Simulation summary

Formula  Space group  System  Functional  Remark  Result
alpha-quartz SiO₂  P3₂21  Cu_Si defect, charge -2, spin 1/2, about C2 symmetry, nucleus: Si with 4 O at 1.59 to 1.62 Å, 5.94 Å from the atom with the most spin, mean of 2 alike  DD-PBE0 on HSE06 geometries  -  ∫(ρ↑ − ρ↓) dV over the atom's Voronoi cell 0.000 electrons
2-atom Ti cluster on the unpassivated (001) surface of β-Mo₂N-type tetragonal W₂N  -  lowest-energy structure lying parallel to the surface  DFT (PBEsol)  the surface is metastable, as it has a lower form  minimum intra-cluster Ti-Ti bond length 3.03 Å; shortest bond length to surface N 1.91 Å; sum of the Bader charges of the cluster atoms 1.60 e; sum of the Hirshfeld spin moments of the cluster atoms 0.0 μ_B; cluster–support adhesion energy, E_adh (gas-phase cluster fixed in the adsorbed geometry as reference, positive for binding) 9.33 eV
aqueous cleavage of the Si-O bond of Si(OSi(OH)3)2(OH)-OSi(OH)3 (a cluster model of SiO2) by acid hydrolysis with H3O⁺  -  microsolvated by 3 extra waters, 1 mol/L etchant, associative route  PBE0-D3(BJ)/SMD//B3LYP-D4  this method missed its lab check; probably too high, as the hydronium must stay beside the bond  activation free energy at 25 °C (largest rise from the reactants or any earlier minimum) 96.8 kJ mol⁻¹; per-bond log10 TST rate (rate in s⁻¹) for 1 M etchant at T = 25 °C -4.2
amorphous Si3N4 with 4.3 NH2 and 4.3 NH per nm²  -  (cyclopentadienyl)tris(dimethylamido)hafnium adsorbed on a full inhibitor layer of trichloro(propyl)silane (bound by Si(nPr)Cl3 + H* → SiC3H7Cl2* + HCl; 2.6 per nm²), 1.16 nm² cell  transition-state theory on HSE06-D3(BJ)//r2SCAN+rVV10  not checked against measurements; one patch of a glass that a learned potential made; the slab has a lower form; with estimated vibrations  Arrhenius E_des for intact molecular desorption at 250 °C 0.71 eV; log10(k_des/s⁻¹) for molecular desorption at 150 °C 10.6; log10(k_des/s⁻¹) for molecular desorption at 250 °C 12.2
gas-phase dissociative electron attachment e⁻ + PMe3 → PMe2⁻ + CH3  -  -  PBE0-D3(BJ)//ωB97X-D3(BJ)  not checked against measurements  thermochemical threshold Eth(0 K) 2.55 eV
short-circuited Pt(001)/PbTiO₃(001)/Pt(001) capacitor with a tetragonal P4mm film  -  17 cation planes thick, ending in PbO, fcc Pt strained to fit the film, abrupt single-domain model, with La in place of all the outermost cations at its top interface, polarized away from the top interface  r2SCAN+rVV10  not checked against measurements; a band edge is near the Fermi level in r2SCAN+rVV10, so carriers may spill into the film  zero-field polarization along the film normal for the mid-film geometry 83.0 μC cm⁻²; electric displacement at the centre of the film 81.4 μC cm⁻²
amorphous Al₂O₃ surface with an OH density of 7.2 nm⁻²  -  trimethylamine adsorbed, in-plane cell area 1.11 nm²  transition-state theory on optB88-vdW//r2SCAN+rVV10  not checked against measurements; one patch of a glass that a learned potential made; the slab has a lower form  Arrhenius E_des for intact molecular desorption at 250 °C 1.31 eV; log10(k_des/s⁻¹) for molecular desorption at 150 °C 1.7; log10(k_des/s⁻¹) for molecular desorption at 250 °C 4.8; log10(k_des/s⁻¹) for molecular desorption at 350 °C 6.8; log10(k_des/s⁻¹) for molecular desorption at 450 °C 8.2
MnP-type PdSn  -  structure optimized with r2SCAN, axes chosen so that c > a > b  LAK + Boltzmann transport with a constant mean free path  the same calculation in r2SCAN missed its lab check  single-band carrier concentration at 295 K from the absolute value of the mean RH 4.01 ×10²² cm⁻³; μ_Hall/ℓ (T = 295 K, MFP ℓ in nm) 0.932 cm²/Vs
HBr + Al(OH)₂(NHAl(OH)₂(H₂O))(H₂O) → Al(OH)₂(NH₂)(H₂O) + AlBr(OH)₂(H₂O) in aqueous solution  -  in pure water, 1 M undissociated molecules, continuum solvation only  DLPNO-CCSD(T)/CBS//B3LYP-D4 plus ωB97M-V/SMD solvation  checked against only a few measurements  free-energy change ΔG from reactants to products at 25 °C -75.1 kJ mol⁻¹
orthorhombic RhSi  Pnma  (101)-oriented surface, outer planes as cut: Si/Rh2/Rh2/Si at depths of 0.0/0.2/1.9/2.2 Å, axes: 5.6 × 3.1 × 6.4 Å  r2SCAN+rVV10//rev-vdW-DF2  not checked against measurements  surface energy (at mid-range chemical potentials) 3.1 J/m^2
gaseous TaF2Cl2  -  name: dichlorodifluorotantalum  ωB97M-V without VV10//ωB97X-D3(BJ)  not checked against measurements  average static electronic dipole polarizability 10.3 Å3
monoclinic HfO₂  -  Al_Hf-N_O associate, lowest-energy structure taken separately for each charge  r2SCAN meta-GGA  the supercell may bias an open shell's anisotropy; not checked against measurements  slope of defect formation energy vs. (001) biaxial tensile strain, charge state +3, Fermi level at VBM -70 meV/%; linear coefficient of E_f(ε) for uniaxial stress in the [100] direction, ε > 0 in tension, charge state +3, εF at the VBM 26 meV/%
tetragonal (P42/nmc) Hf0.5Zr0.5O2 with Ce on 25% of the cation sites  -  stress-free, one quasi-random Hf12Zr12Ce8O64 cell  r2SCAN meta-GGA  the tetragonal cell has distorted in this method  shortest axis of the pseudocubic unit cell 5.179 Å; intermediate pseudocubic lattice parameter 5.180 Å; longest pseudocubic lattice parameter 5.304 Å
Si(110), with one H on each top Si atom  -  band of the rock of CH3 bonded to Si (mixed with the antisymmetric Si-C stretch of CH3 bonded to Si; the 3rd highest in wavenumber of 3 such; 2 modes per cell) at the reacting site after the step Si-H* + SiMe3(NMe2) → Si-SiMe3* + HNMe2, 1.3 nm² cell  rev-vdW-DF2  the product may have lower forms  mean harmonic wavenumber weighted by IR intensity 672 cm^-1
V_N–O_B pair in isolated 1L h-BN  -  -  dielectric-dependent range-separated hybrid r2SCAN  the same atoms are lower as another defect; the conduction band edge is a weakly bound state; such values missed their lab check  donor level (+1/0) below Ec 6.46 eV; acceptor level (0/−1) below Ec 1.48 eV
an isolated pair of neutral In and Ta atoms  -  lowest electronic state found, head-on collision, by centre-of-mass energy  scalar-relativistic Hartree-Fock  not checked against measurements  r_min at 300 eV 0.978 Å; r_min at 1000 eV 0.735 Å; r_min at 3000 eV 0.541 Å
gas-phase reaction MoCl5 + NH3 → MoCl4(NH2) + HCl  -  -  CCSD(T)//PBE0-D3(BJ)  not checked against measurements; the barrier from the reactants' complex may be much higher  ΔH‡ (298 K), one step, relative to separated reactants 19.7 kJ mol⁻¹
substrate-free Hf₀.₅Zr₀.₅O₂ film with a thickness of 6 cation layers, cut parallel to the (100) plane of the polar Pca21 crystal  -  polar axis c, Hf and Zr in alternate planes, 1×2 cell, bare, doped with 1 Ti for Hf per 51 Å² cell, dopants in the outermost cation layer at the face with the lower vacuum level before doping  r2SCAN+rVV10  not checked against measurements; the k-mesh can miss a band edge  ionisation energy (face with the higher vacuum level before doping) 7.59 eV; ionisation energy (face with the lower vacuum level before doping) 8.24 eV; electron affinity (face with the higher vacuum level before doping) 3.59 eV; electron affinity (face with the lower vacuum level before doping) 4.24 eV; calculated bandgap energy (counting any surface states) 4.0 eV
metathesis reaction RuCl₂(CO)₃ + Si₂H₆ → RuHCl(CO)₃ + SiH₃SiH₂Cl in the gas phase  -  -  r2SCAN-D4//ωB97X-D3(BJ)  not checked against measurements  ΔrH(298 K) -60.0 kJ mol⁻¹
monoclinic Al₈Mo₃  C2/m  hop of a host Al atom into an adjacent Al vacancy, 2.68 Å hop from Al 4i (nearest neighbor Al at 2.68 Å) to Al 4i (nearest neighbor Al at 2.68 Å), jump vector (-0.05, -0.5, 0.18) in fractional coordinates, β = 101°  PBEsol + a wind-force scattering model  the same calculation in r2SCAN missed its lab check; the scattering model may not suit this case; may be far off, as the crystal has few carriers; the calculated sign isn't robust; its sign is often wrong in transition metals  electromigration wind-force coefficient K, Z*_wind × ρ, with j parallel to the jump vector (negative = force in the direction of electron flow) -165 micro-ohm cm
gas-phase dissociation Hnacnac⁺ → CH3NC(CH3)CHC(CH3)NH⁺ (rearranged) + CH3  -  parent molecule: N,N'-dimethyl-2,4-pentanediimine (enamine)  ωB97M-V//ωB97X-D3(BJ)  not checked against measurements  dissociation energy at 0 K 0.94 eV
cubic MgO  Fm3̄m  Bᵢ defect, lowest-energy structure on the migration pathway  DFT (PBEsol)  not checked against measurements  relaxation volume in charge state -1 with the Fermi level at the valence band maximum 24.9 Å3; trace of the relaxation volume tensor for q = -1, EF at the CBM 15.1 Å3
P21/c monoclinic phase of HfO₂ with Sr dopants at 3.12% of cation sites and charge-neutralizing O vacancies at 1.56% of sites  -  lattice-matched to the polar phase's (111) plane under +2% biaxial strain, own minimum-energy orientation, cation disorder from a single Hf₃₁SrO₆₃ SQS  HSE06 on r2SCAN+rVV10 geometries  not checked against measurements  calculated bandgap energy (counting any defect levels) 5.3 eV
hexagonal Ru  P6₃/mmc  Hf substituting for Ru at the I1 intrinsic stacking fault on (0001)  r2SCAN meta-GGA  -  Bader charge of Hf at the site nearest the fault plane 1.62 e; d_min(Hf–X) at the site nearest the fault plane, X = any neighboring atom 2.725 Å; Bader charge of Hf far from the fault 1.61 e; dNN(Hf) far from the fault 2.703 Å; defect relaxation volume away from the fault, in the bulk-like region 6.3 Å3
AlN(101̄0) with coadsorbed NH₂ and H, one on each first-layer Al and N atom, respectively  -  O atom (in C4H10AlO; bonded to C and Al; accepting 2 H bonds from N) of the adsorbed product of the step N-H* + AlMe2(OiPr) → N-AlMe(OiPr)* + CH4, 1.08 nm⁻² coverage  r2SCAN ΔSCF on r2SCAN+rVV10 geometries  its lab check passed, but had no case like this; the product may have lower forms  O 1s XPS peak position on a binding-energy scale zeroed at the adsorbate-free surface's vacuum level and calibrated with one measured line 535.32 eV
clean Si0.5Ge0.5(001)-2×1  -  band of the antisymmetric Ge-H stretch of GeH3 bonded to Si (one mode per cell) at the reacting site after the step GeH4(g) → GeH3* + H* (at the two atoms of one dimer (bare Si and bare Si)), 2.5 nm² per periodic cell  r2SCAN+rVV10  the product may have lower forms  ω_harm 2143 cm^-1; anharmonic vibrational frequency in the Morse approximation 2066 cm^-1; harmonic frequency with H replaced by D 1528 cm^-1
Ir atom occupying an W site in amorphous Ni₅₅W₄₅  -  average over sites  RPBE on r2SCAN geometries  the same calculation in r2SCAN missed its lab check; a learned potential made the glass; only 1 site gave a value; sites were chosen for an easy hop of the host's atom  vacancy-assisted diffusion activation energy measured from the W self-diffusion value (difference of migration barriers, less the binding to the vacancy) -0.30 eV
amorphous InGaZnO_x (In/Ga/Zn molar ratio 4/2/3)  -  Ga atom (with a share of the trapped electrons; neighbours O at 1.86, 1.87 and 1.90 Å; nearest metal In at 2.66 Å; 3.66 Å from the defect) at an O vacancy holding one H (charge -1; as H on metal; the missing O was bonded to 2 In and 1 Ga; nearest metals Ga at 1.7 Å, In at 2.1 Å, Zn at 2.7 Å, In at 3.4 Å and Zn at 3.5 Å)  r2SCAN meta-GGA  a learned potential made the glass; it may ionize in a larger cell; metals trap two of the electrons, and in HSE06 such forms are almost never as stable as charge +1; includes a lasting rearrangement of the glass  defect-induced increase in the s-electron population of the atom's sphere 0.05
single Mo adatom on Cu(111) with Bi in a quarter of its top layer  -  -  r2SCAN+rVV10 in VASP  not checked against measurements; the adatom is metastable, as it's lower once it enters or rearranges the surface; functionals disagree on its spin; the added element's arrangement is assumed  hopping barrier along the easiest diffusion direction 0.439 eV
scission of surface-bound CH₃NH into surface-bound CH₃ and NH on the Si/Ti termination of Ti₅Si₃(0001)  -  -  harmonic transition-state theory on rev-vdW-DF2  this method missed its lab check on barriers; the program warned about an electronic state  base-10 logarithm of the forward reaction rate constant in s⁻¹ at 200 °C 5.2; base-10 logarithm of the forward reaction rate constant in s⁻¹ at 300 °C 6.7; base-10 logarithm of the forward reaction rate constant in s⁻¹ at 400 °C 7.7; common logarithm of the rate constant of the back reaction in s⁻¹ per site, at 300 °C and unit coverages -11.6
formation of 2 O* from surface-bound O₂ on the (111) facet of Ir with CH₂CHCH₂ already adsorbed at an areal density of 1.9 nm⁻²  -  slab cell with a surface area of 1.03 nm²  r2SCAN+rVV10//rev-vdW-DF2  the same calculation in rev-vdW-DF2 missed its lab check on clean surfaces' barriers; any barrier to entering the layer is left out  transition-state energy referenced to the vapor-phase reactant -1.54 eV
*CH₃N(CH)CH₂ → *CH₃N(CH)CH + *H over Ni(111)  -  -  harmonic transition-state theory on optB88-vdW//rev-vdW-DF2  the same calculation in rev-vdW-DF2 missed its lab check on barriers  base-10 logarithm of the forward reaction rate constant in s⁻¹ at 200 °C 8.8; base-10 logarithm of the forward reaction rate constant in s⁻¹ at 300 °C 9.7; base-10 logarithm of the forward reaction rate constant in s⁻¹ at 400 °C 10.3; common logarithm of the rate constant of the back reaction in s⁻¹ per site, at 300 °C and unit coverages 7.6